Simulation summary

A (110)-oriented surface of Pt3AgGa2 intermetallic [P4/mmm] (8.1 Å film) was studied in DFT-r2SCAN, where its E_vac − EF equals 4.8 eV. A (001) film of Co2Pt (about 11 Å thick) was studied in DFT-r2SCAN, where its E_vac − EF equals 4.9 eV. A (100)-oriented surface of Fe3PtNi3 intermetallic [I4mm] (6.4 Å film) was studied in DFT-HSE06 (remark: doubtful: the cell's symmetry or starting geometry may have kept it from a lower structure), where its E_vac − EF equals 4.1 eV. The (110) surface of MgNbCo2 [Fm-3m] (4.2 Å film) was studied in DFT-r2SCAN, where its E_vac − EF equals 4.2 eV. Within DFT-PBEsol, a film, in (100) orientation, of LaAuInGa2 intermetallic (about 9 Å thick ({100} on the underlying tetragonal axes), with Tl for the outermost Ga) is found to have an E_vac − EF of 4.1 eV. A film, in (010) orientation, of zirconium tantalum carbide ZrTaC2 (about 9 Å thick) was studied in DFT-r2SCAN, where its E_vac − EF equals 3.4 eV. Within DFT-PBEsol, a (11-20)-oriented surface of TiCrSiN [R3m] (5.8 Å film) is found to have an E_vac − EF of 3.7 eV. Within DFT-PBEsol, a film, in (11-20) orientation, of strontium magnesium zinc germanide SrMgZn2Ge2 (about 9 Å thick (on the ordered crystal's own axes), with Ag for the outermost Zn) is found to have an E_vac − EF of 3.9 eV. A (001)-oriented surface of MoCo8 intermetallic [I4/mmm] (7.0 Å film) was studied in DFT-r2SCAN (remark: doubtful), where its E_vac − EF equals 4.3 eV. Within DFT-r2SCAN, the (100) surface of CaPt2GaSn [P4/nmm] (8.5 Å film) is found to have an E_vac − EF of 4.0 eV. The (100) surface of Ba3Sr3Mg2 [Immm] (8.9 Å film) was studied in r²SCAN+SOC, where its E_vac − EF equals 2.5 eV. Within HSEsol, a (110)-oriented surface of ordered Hf0.8Zr0.2C [I4/m] (20.7 Å film) is found to have an E_vac − EF of 4.0 eV. Within DFT-PBEsol, a (0001)-oriented surface of Mg2CoSn intermetallic [P6_3/mmc] (8.6 Å film) is found to have an E_vac − EF of 3.1 eV. A film, in (100) orientation, of vanadium tungsten silicide V2WSi2 (about 10 Å thick (on the ordered crystal's own axes)) was studied in rev-vdW-DF2, where its E_vac − EF equals 4.9 eV. Within DFT-r2SCAN, a film, in (11-20) orientation, of calcium lanthanum phosphide CaLa2P (about 8 Å thick (on the ordered crystal's own axes), with Sr for the outermost Ca) is found to have an E_vac − EF of 2.7 eV. Within DFT-r2SCAN, a (110)-oriented surface of AgTeSe4 [P2/c] (7.9 Å film) is found to have an E_vac − EF of 5.1 eV.